Calculated properties

NbN [No. 225], at p = 1.5 GPa / rSCAN / mean Fermi velocity ⟨v_F⟩: 9.038 10⁵ m/s